Formula & Symmetry & System & Theory & Remark & Result \\
\hline
tetragonal NaAlTe2 & I4/mcm & - & an optimally tuned hybrid (PBE-based) & - & tuned share of exact exchange at short range 36.2 %; spread of the Wannier function that it's tuned on 2.93 Å² \\
hexagonal LaPt5 & P6/mmm & - & r2SCAN meta-GGA & - & net moment 0.00 μB per atom \\
LuHg5 & Cmmm & - & r2SCAN meta-GGA & - & volume 23.2 Å³ per atom \\
tetragonal MnCo5Al4 & P4/mmm & - & r2SCAN meta-GGA & - & density 6.67 g/cm³; energy above competing phases 16 meV/atom; cohesive energy 4.57 eV/atom; states at Fermi level 0.26 per eV per atom \\
(01-13) trigonal NaCu4S4 surface & P-3m1 & - & RPBE & - & adsorption energy of whole O2 in RPBE -0.28 eV \\
PrInO3 & Pnma & - & the study of doping limits (r2SCAN+rVV10, against HSE06's band edges) & - & n-type doping limit below the conduction-band bottom 0.24 eV; p-type doping limit above the valence-band top 0.57 eV \\
tetragonal ZrTaCu & P4/nmm & - & r2SCAN meta-GGA & - & energy of formation -0.05 eV per atom \\
orthorhombic Rb3FeS3 & Cmce & - & r2SCAN meta-GGA & - & energy of formation -1.19 eV per atom \\
monoclinic Ca8Y7Bi8GaSe32 & Cm & - & HSEsol & - & density 5.54 g/cm³ \\
Tl2CdTe2 & P21/c & - & r2SCAN+rVV10 & with spin-orbit coupling & energy above competing phases 34 meV/atom \\
AgMg2GaTe4 & I-42m & (102) surface & the study of adsorption in HSE06+D4 (starting from r2SCAN+rVV10's structures) & - & adsorption energy of O by HSE06+D4 0.91 eV; adsorption energy of S by HSE06+D4 0.02 eV; adsorption energy of O less that of S by HSE06+D4 0.887 eV \\
PbPtSe & P213 & - & r2SCAN meta-GGA & - & volume 22.2 Å³ per atom \\
monoclinic ordered Ga0.75Al0.25N & Pm & - & r2SCAN, at 300 K with vibrations & - & volume at 300 K with vibrations by r2SCAN 11.22 Å³ per atom \\
beta-ZrNCl & - & - & r2SCAN+D4 & - & energy of formation -2.19 eV per atom \\
tetragonal CeRuAsN & P4/nmm & - & r2SCAN meta-GGA & - & net moment 0.00 μB per atom \\
(100) inverse perovskite Tm3InN surface & - & - & r2SCAN meta-GGA & on the Tm2N side of (100), with the saddle 2.31 eV below the gas & barrier to splitting gaseous N2 in r2SCAN 0.00 eV \\
monoclinic ZnMoO4 & P2/c & - & G₀W₀@r2SCAN & - & calculated excess of the least direct gap over the band gap by G0W0, before the exciton 0.03 eV \\
rhombohedral Sc8HfN6 & R-3 & - & r2SCAN+rVV10 & - & calculated band gap 0.00 eV \\
Tb2NCl2 & P-3m1 & - & vdW-DF3-opt2 & - & density 6.56 g/cm³; energy above competing phases -56 meV/atom; states at Fermi level 0.24 per eV per atom \\
tetragonal ordered Mg0.2Hg0.8Se & I-4m2 & Cu interstitial defect (Cu_i) & the study of a defect (r2SCAN+rVV10, against HSE06's band edges) & - & defect's formation energy in mid-gap, under the growth that favours it 0.11 eV; interstitial's formation energy in mid-gap, from its element 0.11 eV \\
AgGaTeSe & I212121 & interstitial Cl & r2SCAN+rVV10, against HSE06's band edges & - & defect's donor level, below the conduction-band bottom 0.62 eV; defect's acceptor level, above the valence-band top 0.70 eV; defect's deepest level, from the nearer band edge 0.62 eV \\
monoclinic Rb3TlO3 & P21/c & - & HSE06 hybrid DFT & - & calculated band gap 2.84 eV \\
tetragonal TmAgTe2 & - & - & r2SCAN+rVV10 & 4f moments left out & net moment 0.00 μB per atom \\
(021) orthorhombic TiMoPd6 surface & Pmm2 & - & r2SCAN meta-GGA & - & surface energy 1.96 J/m² \\